Within r2SCAN, La2NiIn10 (space group No. 139) is found to have a width of hyperbolic range of 0.00 eV and a mean interband ε2 from 800 to 2500 nm of 41.
Sr2Pt2Ga3Sn (space group Cm) was studied in r2SCAN, where its width of hyperbolic range equals 0.00 eV and its mean interband ε2 from 800 to 2500 nm equals 32.
Rh2ZnSn2 (space group No. 127) was studied in r2SCAN, where its width of hyperbolic range equals 0.00 eV and its mean interband ε2 from 800 to 2500 nm equals 29.
Within r2SCAN, YCuAu4Ga2 (space group No. 166) is found to have a width of hyperbolic range of 0.00 eV and a mean interband ε2 from 800 to 2500 nm of 46.
NbCu3Zn2 (space group No. 123) was studied in r2SCAN, where its width of hyperbolic range equals 0.00 eV and its mean interband ε2 from 800 to 2500 nm equals 41.
ZrNi5B2 (space group No. 71) was studied in r2SCAN, where its width of hyperbolic range equals 0.00 eV and its mean interband ε2 from 800 to 2500 nm equals 54.
Within r2SCAN, LaCuGa5 (space group No. 123) is found to have a width of hyperbolic range of 0.00 eV and a mean interband ε2 from 800 to 2500 nm of 53.
Within r2SCAN, LaCu3Zn2 (space group No. 65) is found to have a width of hyperbolic range of 0.00 eV and a mean interband ε2 from 800 to 2500 nm of 51.
Within r2SCAN+rVV10, BaCaInN (space group No. 63) is found to have a width of hyperbolic range of 0.79 eV and a mean interband ε2 from 800 to 2500 nm of 6.7.
ScAg2Zn10 (space group No. 69) was studied in r2SCAN, where its width of hyperbolic range equals 0.00 eV and its mean interband ε2 from 800 to 2500 nm equals 49.
Within r2SCAN, Mg2Ni5B2As (space group No. 127) is found to have a width of hyperbolic range of 0.00 eV and a mean interband ε2 from 800 to 2500 nm of 44.
SrNi2Al9 (space group No. 141) was studied in r2SCAN, where its width of hyperbolic range equals 0.00 eV and its mean interband ε2 from 800 to 2500 nm equals 67.
Mg7Al3 (space group No. 12) was studied in r2SCAN, where its width of hyperbolic range equals 0.00 eV and its mean interband ε2 from 800 to 2500 nm equals 69.
Within r2SCAN, Mg3IrCu (space group No. 63) is found to have a width of hyperbolic range of 0.00 eV and a mean interband ε2 from 800 to 2500 nm of 42.
ZnAl2 (space group I4/mmm) was studied in r2SCAN, where its width of hyperbolic range equals 0.00 eV and its mean interband ε2 from 800 to 2500 nm equals 26.
Ca3NiZn3 (space group No. 12) was studied in r2SCAN, where its width of hyperbolic range equals 0.00 eV and its mean interband ε2 from 800 to 2500 nm equals 34.